Compound & Symmetry & Functional & Result \\
\hline
C16H13ClFN3O2S & P-1, triclinic & r²SCAN+rVV10 & average F Bader charge -0.69 e \\
IrAsP & P21/c, monoclinic & r2SCAN & average Ir Bader charge -0.18 e; average As Bader charge 0.19 e; average P Bader charge -0.01 e \\
AgAu7Al2 & I4/mmm & r2SCAN & average Ag Bader charge 0.30 e; average Au Bader charge -0.64 e; average Al Bader charge 2.09 e \\
tin vanadium fluoride (Sn2VF6) & C2/m, monoclinic & r²SCAN+U+rVV10 & average Sn Bader charge 1.61 e; average V Bader charge 1.62 e; average F Bader charge -0.81 e \\
intermetallic MoRh2Ir & Ama2, orthorhombic & r2SCAN & average Mo Bader charge 1.10 e; average Rh Bader charge -0.28 e; average Ir Bader charge -0.53 e \\
HfNiCuSi2 & I-4m2 & r2SCAN & average Hf Bader charge 1.68 e; average Ni Bader charge -0.55 e; average Cu Bader charge -0.32 e; average Si Bader charge -0.41 e \\
Ca2Pt6Ge3 & P-62m & r2SCAN & average Ca Bader charge 1.45 e; average Pt Bader charge -0.69 e; average Ge Bader charge 0.42 e \\
MgAg5Au4 & P-1 & r2SCAN & average Mg Bader charge 1.62 e; average Ag Bader charge 0.06 e; average Au Bader charge -0.47 e \\